crystal  symmetry  method  remark  energy of mixing from Sc2S3 and Y2S3 in the P-3m1 structure [meV/atom]
YScS3  C2/m  DFT (LDA)  doubtful: it includes the strain energy of another functional's geometry  15.18